DFT results

When anhydrite III (CaSO4) (P6222, hexagonal) is calculated with DFT (r2SCAN), the r2SCAN-calculated ε_inf is 2.35. In experiments on CaSO4 (anhydrite, Cmcm), the electronic permittivity is 2.5 (polycrystal, at optical frequencies).
We ran DFT (r2SCAN) on β-Al2TiO5 (Cmcm) and found that its r2SCAN-calculated ε_inf is 3.85.
When CdZnAlSbTe2 (Cm) is calculated with DFT (r2SCAN), the r2SCAN-calculated ε_inf is 8.62.
When CuIn5S8 (F-43m) is calculated with DFT (r2SCAN), the r2SCAN-calculated ε_inf is 7.43.
We ran DFT (r2SCAN) on MgCdZn2S4 (I-42m) and found that its r2SCAN-calculated ε_inf is 4.97.
We ran DFT (r2SCAN) on TaON (C2/m, monoclinic) and found that its r2SCAN-calculated ε_inf is 6.72.
When Ba2BiInS5 (Cmc21, orthorhombic) is calculated with DFT (r2SCAN), the r2SCAN-calculated ε_inf is 6.25.
When Ca2NCl (R-3m, rhombohedral) is calculated with DFT (r2SCAN), the r2SCAN-calculated ε_inf is 4.27.
We ran DFT (r2SCAN) on ordered MgTe0.25Se0.75 (R3m, rhombohedral) and found that its r2SCAN-calculated ε_inf is 4.48.
We ran DFT (r2SCAN) on chernovite-(Y) (YAsO4) and found that its r2SCAN-calculated ε_inf is 3.34.
We ran DFT (r2SCAN) on Zn2GaO2N (Cmc21, orthorhombic) and found that its r2SCAN-calculated ε_inf is 4.70.
We ran DFT (r2SCAN) on TmBiO3 (R3c) and found that its r2SCAN-calculated ε_inf is 4.93.